First-principles data

Crystal & Space group & System & Method & Result \\
\hline
C15 SmRh₂ & - & Cu atom occupying a Rh lattice site, with 25% copper & PBEsol+SOC & electronic density of states near the Fermi level (within about 0.4 eV) 2.689 states/eV per atom; total spin moment m_s of the cell 10.65 Bohr magnetons; maximum local spin moment 5.342 Bohr magnetons; maximum absolute local orbital moment 2.004 Bohr magnetons \\
Cs₃IrO₄ & I4/mmm & Rh atom occupying an Ir lattice site, on 1 of 4 sublattice sites & DFT-PBEsol & substitutional energy 1.09 eV \\